Simulation summary

RPBE gives the Si-decorated Σ7(321)/[-111] STGB in fcc-Cu (solute coverage of 1.05 nm⁻²) (remark: the same calculation in r2SCAN missed its lab check) an E_seg at the most stable site (reference: most stable site in bulk Cu, negative = bound) of -0.38 eV.

PBEsol on HSE06 geometries predicts that S on Si's site next to Sn on Si's site in diamond cubic Si (Fd-3m) (charge +1, spin 1/2, about C3v symmetry, nucleus: Si with 4 Si at 2.36 Å, 5.85 Å from the atom with the most spin, mean of 3 alike) (remark: probably depends on the cell's size) has a Voronoi spin population of the atom of 0.005 electrons.

CCSD(T)//ωB97X-D3(BJ) predicts that the gas-phase dissociative electron attachment e⁻ + HfF4(C2H4) → HfF3(C2H4)⁻ + F (remark: not checked against measurements) has a thermodynamic threshold energy at 0 K of 4.27 eV.

r2SCAN + T-matrix and Boltzmann transport gives P substituting for O in corundum-type Ga2O3 (q = +5, P relaxed off-site to a vacancy–interstitial-like geometry, no electron–phonon scattering, defect density 1e20 cm⁻³) (remark: this method missed its lab check on dopants that give free carriers; the defect's scattering is probably a little low) a mean defect scattering rate of 1.5 THz phonons of 23 ns⁻¹, a mean defect scattering rate of 2 THz phonons of 93 ns⁻¹, a mean defect scattering rate of 3 THz phonons of 390 ns⁻¹, a mean defect scattering rate of 4 THz phonons of 260 ns⁻¹, a mean defect scattering rate of 6 THz phonons of 250 ns⁻¹ and a mean defect scattering rate of 8 THz phonons of 280 ns⁻¹.

LAK on r2SCAN geometries predicts that an O atom (bonded to 2 In and 2 Zn; 2.92 Å from the defect) at an O vacancy with one H 3.2 Å away (charge -1; as H on metal; the missing O was bonded to 4 Zn; the metals nearest to the vacant site are Zn at 1.5 Å, Zn at 1.6 Å, Zn at 2.0 Å, Zn at 2.7 Å and Zn at 3.2 Å) in amorphous InZnO_x (In/Zn = 1/3) (remark: such values missed their lab check; a learned potential made the glass; it may ionize in a larger cell; metals trap two of the electrons, and in HSE06 such forms are almost never as stable as charge +1) has a ¹⁷O C_Q of 2.90 MHz.

HSE06 gives Zr substituting for Hf in HfO2 (Pca2_1, No. 29) (charge -1, spin 1/2, about C1 symmetry, nucleus: Zr with 7 O at 2.10 to 2.29 Å, part of the defect and with the most spin) (remark: the electron may be partly the host's own) a Voronoi spin population of the atom of 0.476 electrons, a PAW-sphere s spin population of the atom of 0.040 electrons, an integrated p spin density inside the atomic PAW sphere of 0.001 electrons, an atomic d spin population ρd (PAW sphere) of 0.347 electrons and an atomic f spin population ρf (PAW sphere) of 0.001 electrons.

r2SCAN predicts that polar orthorhombic (Pca21) HfO2 with Al on 6.25% of the cation sites and Nb on 6.25% of the cation sites (clamped to the polar phase's (001) plane at +2% biaxial strain, in its own lowest orientation, one quasi-random Hf28Al2Nb2O64 cell) (remark: not checked against measurements) has a min(apc, bpc, cpc) of 4.952 Å, a median of the three pseudocubic lattice parameters of 5.091 Å and a length of the longest pseudocubic cell edge of 5.362 Å.

rev-vdW-DF2 predicts that the reaction RhCl(PF3)2* → RhCl(PF3)* + PF3* on Rh(100) (remark: this method missed its lab check; it probably has a faster way to split) has an ETS − E(gas-phase reactant) of -3.90 eV.

HSE06 on r2SCAN geometries predicts that an O atom (bonded to 2 Ga and 2 Zn; 2.93 Å from the defect) at an O vacancy holding two H (charge 0; as two H on metals; the missing O was bonded to 2 Ga and 1 Zn; nearest metals Zn at 1.7 Å, Ga at 2.3 Å, Ga at 2.3 Å, Zn at 3.4 Å and Ga at 3.4 Å) in amorphous GaZnO_x (Ga/Zn = 1/2) (remark: such values missed their lab check; a learned potential made the glass) has a ¹⁷O C_Q of -1.56 MHz.

r2SCAN+rVV10 predicts that 4H-SiC(000-1), with one H on each top C atom, after replacing 9.2 H per nm² by Cl (0.98 nm² cell) (remark: a rebuilt layer, which a real surface needn't reach; on the hexagonally stacked one of this polytype's two terraces; this method missed its lab check on level shifts) has a highest occupied energy level in the top half of the slab with respect to vacuum of -5.61 eV and a LUMO energy of the top half of the slab with respect to the vacuum level of -3.87 eV.

r2SCAN on r2SCAN+rVV10 geometries predicts that a freestanding (110)-oriented rutile SnO2 (P42/mnm) film 6 cation layers thick (2×1 surface cell, unpassivated surfaces, 1 Zn_Sn and 1 V_O per 43 Å² supercell, dopants in the first (outermost) cation layer) (remark: the same calculation in r2SCAN+rVV10 missed its lab check) has a segregation energy from the film center, negative if favorable of -1.888 eV per Zn.

HSE06 on r2SCAN geometries predicts that an In atom (with a share of the trapped electrons; neighbours O at 2.16, 2.17, 2.24 and 2.31 Å; nearest metal Ga at 2.94 Å; 1.8 Å from the defect) at an O vacancy holding one H (charge -1; as H on metal; the missing O was bonded to 1 In and 2 Ga; nearest metals In at 1.8 Å, Ga at 1.8 Å, Ga at 2.4 Å, Ga at 3.2 Å and Ga at 3.3 Å) in a-InGaZnO (In:Ga:Zn = 1:4:1) (remark: such values missed their lab check, which had only other elements; a learned potential made the glass; metals trap two of the electrons, and in HSE06 such forms are almost never as stable as charge +1; the sign means little, as η is near 1) has a ¹¹⁵In quadrupole coupling C_Q (eQV_zz/h) of -97 MHz and an EFG asymmetry parameter η of 0.98.

r2SCAN gives an O atom (bonded to 1 In and 3 Zn; 3.12 Å from the defect) at interstitial H (charge +1; as a hydroxyl; nearest metals Zn at 2.4 Å, Ga at 2.7 Å, Zn at 2.8 Å, Ga at 2.8 Å and Zn at 2.9 Å) in a-InGaZnO4 at a low density of 5.53 g/cm³ (remark: not checked against measurements; a learned potential made the glass; without the cell's charged background, about 0.2 eV higher per unit of positive charge; with the core hole its sign may differ) an initial-state O 1s core-level shift (CLS) from the mean O binding energy in the defect-free film of 0.36 eV and an O 1s binding energy shift in the initial-state approximation, relative to the same atom without the defect of 0.12 eV.

r2SCAN predicts that the Ag–vacancy complex (Ag_Zn–V_Zn) in zinc-blende ZnS (F-43m, No. 216) (in the q = -1 charge state) (remark: such values missed their lab check, which had only other elements) has an initial-state Zn 2p core-level binding-energy shift relative to the perfect crystal, averaged over 2 atoms 4.2 Å from the defect center of -0.60 eV, an initial-state ΔEB(Zn 2p) w.r.t. perfect crystal (avg. of 2 atoms at r = 4.9 Å from defect center, lower-valued of 2 site types at this r) of -0.55 eV, a zinc 2p initial-state chemical shift in binding energy, referenced to the perfect lattice and averaged over the 2 atoms in the higher-valued of 2 distinct sets lying 4.9 Å from the centre of the defect of -0.19 eV, an initial-state Zn 2p core-level binding-energy shift relative to the perfect crystal, averaged over 2 atoms 5.0 Å from the defect center of -0.45 eV and an initial-state Zn 2p core-level shift ΔEB with respect to the perfect crystal for the atom at 6.0 Å from the defect centre of 0.40 eV.

r2SCAN on HSE06 geometries gives the Al–Ge complex (Al_La–Ge_La) in A-type La2O3 (charge 0, spin 1/2, about C1 symmetry, nucleus: Ge with 3 O at 1.80 to 1.83 Å, part of the defect and with the most spin) (remark: this charge is never the stable one; the isotropic part lacks core polarization) an a_iso(⁷³Ge) of -547 MHz and an anisotropic ⁷³Ge hyperfine coupling constant b (A∥ = a + 2b) of -18.8 MHz.

r2SCAN-D4//ωB97X-D3(BJ) gives the entrance-channel complex of the gas-phase InFI2 + HI → InI3 + HF protolysis (calculated as a singlet) (remark: not checked against measurements) an enthalpy relative to the separated reactants at 298 K of -33.3 kJ mol⁻¹.

r2SCAN predicts that an In atom (bonded to 6 O; to 5 O without the defect; 3.93 Å from the defect) at an O vacancy (charge +2; the missing O was bonded to 3 In and 1 Ga; nearest metals In at 2.4 Å, In at 2.4 Å, Ga at 2.5 Å, In at 2.6 Å and Ga at 3.1 Å) in amorphous InGaO_x (In/Ga = 1/1) (remark: not checked against measurements; a learned potential made the glass; includes a lasting rearrangement of the glass; without the cell's charged background, about 0.2 eV higher per unit of positive charge; with the core hole its sign may differ) has an initial-state In 1s core-level shift (CLS) from the mean In binding energy in the defect-free film of 0.20 eV and an In 1s binding energy shift in the initial-state approximation, relative to the same atom without the defect of 0.24 eV.

r2SCAN+rVV10 gives the reaction Mg-O + NH3 → Mg-NH2 + H-O of one molecule with one Mg-O bond in CaMgSi2O6 (amorphous) (at one 2.1 Å bond picked for a low transition state, with the attacked Mg bonded to 5 O, and the leaving O to 1 Si, 2 Mg and 1 Ca at angles of 94°, 96° and 163° to the bond) (remark: this method missed its lab check on reaction energies; a learned potential made the glass; other bonds change too; the search is unsure in glasses with a metal) a change in Gibbs free energy on reaction at 1 bar per gaseous species and 25 °C of 0.91 eV, a change in Gibbs free energy on reaction at 1 bar per gaseous species and 400 °C of 1.54 eV and a change in Gibbs free energy on reaction at 1 bar per gaseous species and 900 °C of 2.34 eV.

TASK on r2SCAN geometries gives F_O-doped MgZnO2 (Pmc21) at 3.12% site fraction, 1.3×10²¹ F/cm³ (ordered alloy, periodic array of neutral dopants, site beside 2 Mg and 2 Zn, at the undoped r2SCAN lattice, site symmetry m, no spin-orbit coupling) (remark: the same calculation in HSE06 missed its lab check; another form is close in energy, and other methods may prefer it) a computed ΔEg (undoped host, same electron density, jellium background) of -0.095 eV, an absorption-edge upshift ΔE (undoped host + jellium, same electron concentration n) of 0.948 eV, an optical mass of the pristine host at the same free-electron density with compensating jellium of 0.512 m₀ and an unscreened plasma energy ħω_p of the undoped host at the same electron density in jellium of 1.89 eV.

HSE06 gives Cl on O's site in amorphous Ga-Zn oxide (Ga:Zn = 1:1) (mean over sites) (remark: a learned potential made the glass; not checked against measurements; some of its traps are shallow in r2SCAN, and may ionise in a larger cell) a (-/+) defect level below the bottom of the conduction band of -0.10 eV.

r2SCAN+rVV10 predicts that the reaction Si-O + H2 → Si-H + H-O of one molecule with one Si-O bond in Si4O5N2 (amorphous) (pre-reactive complex, one typical scissile bond (1.63 Å), attack at Si bearing 2 O and 2 N, leaving-group O attached to 2 Si, angle at O of 152°) (remark: a learned potential made the glass) has a r(Si_attacked–O_leaving) of 1.63 Å, a Si···H separation of the attacked centre and the guest molecule's attacking atom of 3.76 Å, an internuclear distance r between the attacking and transferred H atoms of the molecule of 0.75 Å and a d(O_leaving–H_transferred) of 5.40 Å.

HSE06-D3//r2SCAN+rVV10 predicts that trisilylamine adsorbed on bare bixbyite In2O3(111) (not dissociated, surface concentration 0.56E14 cm-2) (remark: not checked against measurements; at best metastable, as a reacted form is lower in r2SCAN+rVV10) has an Ead (negative values indicate attraction to the surface) of -1.62 eV.

r2SCAN gives an In atom (bonded to 6 O; 3.61 Å from the defect) at an O vacancy (charge +2; the missing O was bonded to 1 In, 1 Ga and 2 Zn; nearest metals Zn at 2.2 Å, Ga at 2.3 Å, Zn at 2.4 Å, In at 2.6 Å and Zn at 3.4 Å) in amorphous In-Ga-Zn oxide (In:Ga:Zn = 2:1:3) (remark: such values missed their lab check, which had only other elements; a learned potential made the glass) a ¹¹⁵In quadrupole coupling C_Q (eQV_zz/h) of -245 MHz and an EFG asymmetry parameter η of 0.04.

LAK ΔSCF on r2SCAN geometries predicts that an O atom (bonded to 2 Zr at 2.11 to 2.18 Å and 1 W at 2.11 Å; 1.8 Å from the defect's centre; 2.0 Å into the orthorhombic Hf0.5Zr0.5O2 from the electrode's outer plane that the polarization points towards) at an O vacancy (2.1 Å into the orthorhombic Hf0.5Zr0.5O2 from the electrode's outer plane that the polarization points towards) in a stack of W(001)/orthorhombic Hf0.5Zr0.5O2/W(001) stack with 6.0 extra O atoms per nm² (remark: atoms' shifts narrowly missed their lab check; one small model of the interface; the stack has a lower, rebuilt form; the shift's zero is unsure by a few tenths of an eV) has an O 1s CLS referenced to the mean line 3 to 5.5 Å from the electrode in the orthorhombic Hf0.5Zr0.5O2 without the defect of -0.31 eV.